[PBE0] Ca2NiN2 in I4/mmm: computed band gap = 3.2 eV